Simulation summary

formula	symmetry	system	method	result
rhombohedral YWN<sub>3</sub>	#161	T/K = 300	r2SCAN	lattice thermal conductivity along the a axis 8.3 W/mK; b-axis lattice thermal conductivity 8.3 W/mK; lattice thermal conductivity along the c axis 6.5 W/mK
double perovskite Ca<sub>2</sub>LuNbO<sub>6</sub>	-	T/K = 600	r2SCAN	intragrain lattice thermal conductivity along a for a grain size of 100 nm 1.7 W/mK; κ<sub>L</sub> along b in a single 100 nm grain 1.6 W/mK; c-axis lattice thermal conductivity of a single 100 nm grain 1.7 W/mK
monoclinic HfTi<sub>2</sub>Ni<sub>3</sub>PdAs<sub>4</sub>	#6	-	HSE06 with spin–orbit coupling	intrinsic electrical conductivity divided by the relaxation time at 300 K 18 ×10¹⁸ per Ω m s; intrinsic electrical conductivity divided by the relaxation time at 600 K 20 ×10¹⁸ per Ω m s; intrinsic electrical conductivity divided by the relaxation time at 900 K 23 ×10¹⁸ per Ω m s
orthorhombic lanthanum yttrium oxide	#73	free carriers (electrons)	HSE06 with spin–orbit coupling	300 K Seebeck coefficient when doped to 1e+18 carriers per cubic centimeter -416 μV K⁻¹; 300 K Seebeck coefficient when doped to 1e+19 carriers per cubic centimeter -225 μV K⁻¹; 300 K Seebeck coefficient when doped to 1e+20 carriers per cubic centimeter -79 μV K⁻¹; 300 K Seebeck coefficient when doped to 1e+21 carriers per cubic centimeter -11 μV K⁻¹
triclinic NbV<sub>2</sub>O<sub>6</sub>	#1	T/K = 600	r2SCAN+U	lattice thermal conductivity along the a axis 4.9 W/mK; b-axis lattice thermal conductivity 4.1 W/mK; lattice thermal conductivity along the c axis 4.6 W/mK
orthorhombic Cs<sub>2</sub>TeOF<sub>4</sub>	#63	-	r2SCAN	maximum polar-mode LO frequency ω<sub>LO</sub> 853 cm-1
orthorhombic pentafluorophenylsilver	#63	free carriers (electrons)	r2SCAN with spin–orbit coupling	300 K Seebeck coefficient when doped to 1e+18 carriers per cubic centimeter -701 μV K⁻¹; 300 K Seebeck coefficient when doped to 1e+19 carriers per cubic centimeter -503 μV K⁻¹; 300 K Seebeck coefficient when doped to 1e+20 carriers per cubic centimeter -306 μV K⁻¹; 300 K Seebeck coefficient when doped to 1e+21 carriers per cubic centimeter -115 μV K⁻¹
marcasite-type iron diselenide	#58	-	r2SCAN	conduction-band Fröhlich electron–phonon coupling constant 0.289; electron polaron binding energy E<sub>p</sub> 12 meV; conduction-band polaron mass 1.9 m_e; Frohlich coupling strength for holes 0.191; hole-polaron binding energy E<sub>b</sub> 7.6 meV; effective mass of the hole polaron 0.75 m_e
kesterite CZTS	-	-	HSE06 with spin–orbit coupling	S (undoped, τ ∝ 1/DOS, 900 K) -718 μV K⁻¹
NaYGeO4	Pnma	electrons	HSE06 with spin–orbit coupling	900 K Seebeck coefficient when doped to 1e+18 carriers per cubic centimeter -535 μV K⁻¹; 900 K Seebeck coefficient when doped to 1e+19 carriers per cubic centimeter -338 μV K⁻¹; 900 K Seebeck coefficient when doped to 1e+20 carriers per cubic centimeter -157 μV K⁻¹
tetragonal AgInSnSe<sub>4</sub>	#82	T/K = 600	r2SCAN+rVV10	lattice thermal conductivity along the a axis 0.91 W/mK; b-axis lattice thermal conductivity 0.91 W/mK; lattice thermal conductivity along the c axis 0.91 W/mK
monoclinic Sr<sub>2</sub>DyMoO<sub>6</sub>	#14	-	r2SCAN+U and HSE06	high-frequency dielectric constant ε<sub>∞</sub> 4.48; ionic dielectric constant 22.8; index of refraction (n) 2.12; birefringence Δn 0.032; sub-gap reflectivity R 0.128; electronic polarizability α<sub>e</sub> 17.8 Å³ per formula unit